Simulation summary

r2SCAN+rVV10 run on a-Ta2O5 with a surface OH coverage of 4.7 per nm², reaction [C2H3O2]* + Ru(tmm)(CO)3 → [C2H3O2]Ru(tmm)(CO)2* + CO (Ru(tmm)(CO)3 = tricarbonyl(trimethylenemethane)ruthenium) at a full inhibitor layer of acetic acid (bound by AcOH + OH* → C2H3O2* + H2O; 3.9 per nm²), 1.27 nm² surface unit cell (remark: not checked against measurements; from a constrained structure, not a true saddle; one patch of a glass that a learned potential made; the slab has a lower form) finished: TS energy relative to separated reactants = 1.13 eV, activation energy E_a referenced to the adsorbed state = 2.01 eV
r2SCAN + Boltzmann transport with a constant mean free path run on full-Heusler Ni2HfSn (Fm-3m), r2SCAN structure (remark: this method missed its lab check) finished: ordinary Hall coefficient R_0 in the weak-field limit at 295 K (negative for electron-like carriers) = 3.19 ×10⁻¹⁰ m³/C
r2SCAN on HSE06 geometries run on monoclinic HfO2 (P21/c), titanium interstitial, charge +1, spin 1/2, about Ci symmetry, nucleus: Hf with 7 O at 2.05 to 2.24 Å, 2.96 Å from the atom with the most spin, mean of 2 alike (remark: hardly checked against measurements for such a metal; the isotropic part lacks core polarization) finished: Hf-177 isotropic HFCC = -11.5 MHz, axial part (A∥ − A_iso)/2 of the ¹⁷⁷Hf hyperfine tensor = 1.26 MHz
r2SCAN+rVV10 run on wurtzite AlN with In on 8.33% of the cation sites, (0001) film at -3% biaxial strain, one quasi-random Al44In4N48 cell (remark: not checked against measurements) finished: ε_⊥(0) relative to c at fixed strain = 7.64, static dielectric tensor component ε_33 at fixed strain = 8.97
r2SCAN meta-GGA run on interfacial W in the Ir(111)/SiO2(0001) coincidence interface (crystalline SiO2, α-quartz structure, O-terminated), substituting for Ir 0.7 Å from the interface plane, one solute atom per 0.83 nm², matched at 13:4 surface cells, rotated by 13.9°, SiO2 strained by -0.4% and -0.4% (remark: not checked against measurements; an idealized interface, with no sites tried inside the SiO2; the partner has distorted) finished: energy of the segregated solute minus that of the solute on a substitutional site in bulk Ir = -1.37 eV
r2SCAN+rVV10 run on one Bi atom on free-standing monolayer 1H-WSe2 with a vacancy of one W and all its six Se neighbours (remark: this method missed its lab check; the empty opening is metastable) finished: adsorption energy at the most stable site, relative to the isolated atom (positive = bound) = 5.85 eV, ΔE at the most stable site vs. bulk Bi = -3.31 eV, energy of the most strongly bound site measured from the adatom state on the pristine sheet = -5.56 eV
HISS run on F_O in a-InGaZnO4 (cooling rate 3 K/ps), O site coordinated by two Zn (2.02, 2.10 Å) and two In (2.07, 2.12 Å) in the pristine host, Fermi level at CBM, relative to ½F2 and ½O2 (remark: a learned potential made the glass; not checked against measurements; one site in one model) finished: defect formation energy, q = +1 = -0.63 eV
r2SCAN meta-GGA run on β-Si3N4, nitrogen self-interstitial, net spin moment: 1 μB for charge +2, 0 μB for charge +1 (remark: one charge would lose its carrier to a band; this method missed its lab check) finished: charge-state transition level (2+/+) referenced to the VBM = -0.23 eV, charge-state transition level (2+/+) under the CBM = 5.22 eV
r2SCAN on HSE06 geometries run on diamond cubic Si, aluminum-vacancy complex, charge -2, spin 1/2, about C2h symmetry, nucleus: Si with 4 Si at 2.35 to 2.36 Å, 3.98 Å from the atom with the most spin, mean of 4 alike finished: spin density integrated over the atom's Voronoi cell = 0.016 electrons
PBEsol on rescaled r2SCAN geometries run on Mo (Im-3m), free-standing 1.78 nm thick (110) film, 8-atomic-layer slab, ordered N adsorption on the top side at a coverage of 7.1 × 10¹⁴ atoms/cm² finished: Fermi-level DOS normalized per conductor atom = 0.650 states/(eV atom)
RPBE run on Cu3Al (Pmmn), Cu on Al's site paired with one Al vacancy, in the setting with a < b (remark: the same calculation in r2SCAN missed its lab check on diffusion in compounds; its lowest form is Cu vacancy plus 2 × Cu on Al's site) finished: effective E_f of the defect in stoichiometric material at 300 °C = 1.47 eV
RPBE run on asymmetric 27.8° grain boundary (2 -8 7)/(-10 4 1) (Σ13) in fcc Rh (remark: not checked against measurements) finished: grain boundary energy = 1.25 J/m2